SevenNet-l3i5 (machine-learned potential) predicts that Sn5SSe3Te (R3m) (+1.5% uniaxial strain along [0001], other dimensions held) (remark: doubtful: a control may not isolate what it is meant to, or may not be quite as described) has a strain energy E<sub>s</sub> of 0.621 meV per atom and a uniaxial normal stress (compression negative) of 0.497 GPa. DFT (r2SCAN) gives tetragonal CsCuNa<sub>4</sub>O<sub>2</sub>Se (#123) an E<sub>f</sub> of -1.14 eV per atom. WC gives monoclinic ordered AgGaTe<sub>0.5</sub>Se<sub>1.5</sub> (#5) (with the lattice vectors of Ag<sub>2</sub>Al<sub>2</sub>TeSe<sub>3</sub>) a computed E<sub>g</sub> of 0.25 eV. GLLB-SC gives trigonal Cd<sub>2</sub>MgS<sub>2</sub>Te (#156) a m<sub>h</sub>* (harmonic average over directions) of 0.326 mₑ. hybrid DFT (HSE06) predicts that monoclinic ordered Ba<sub>2</sub>Si<sub>0.5</sub>Ge<sub>0.5</sub>Te<sub>4</sub> (#6) has a cell volume per atom of 38.4 Å^3/atom. MACE-MPA-0 (machine-learned potential) gives TiCoRhCu (F-43m) a G<sub>H</sub> of 45.91 GPa, a Young's modulus E in the Hill approximation of 127.4 GPa, an elastic stiffness c11 of 209.6 GPa, an elastic stiffness c12 of 177.1 GPa, an elastic stiffness c44 of 89.05 GPa and a Poisson's ratio from the Hill-averaged bulk and shear moduli of 0.387. DFT (r2SCAN) predicts that Ge2Si (P-3m1) (+1.5% biaxial strain in the (0001) plane, other dimensions held) has a mean NN distance of 2.430 Å, a shortest center-to-vertex distance in the Ge coordination polyhedron of 2.415 Å and a maximum distance from Ge to its first-shell neighbors of 2.461 Å. hybrid DFT (HSE06) gives tetragonal ordered CdS<sub>0.2</sub>Te<sub>0.8</sub> (#119) a computed E<sub>g</sub> of 1.45 eV. evGW0@r2SCAN gives monoclinic ordered PbZn<sub>1.5</sub>Cd<sub>0.5</sub>O<sub>3</sub> (#5) a computed E<sub>g</sub> of 2.43 eV. PBEsol+DMFT gives trigonal CrN<sub>3</sub>TiW (#156) a largest persistent d-electron local moment in the paramagnet of 0.778 Bohr magnetons, a largest instantaneous d-shell magnetic moment of 2.066 Bohr magnetons and a quasiparticle mass enhancement 1/Z of 1.593. DFT (r2SCAN) predicts that orthorhombic Ge<sub>2</sub>N<sub>2</sub>O (#36) has an E<sub>f</sub> of -0.66 eV per atom. HISS gives trigonal GeS<sub>3</sub>Se<sub>3</sub>Zr<sub>2</sub> (#156) (ε<sub>biax</sub> = -1.5% in the (10-10) plane) a computed lowest direct bandgap of 1.629 eV.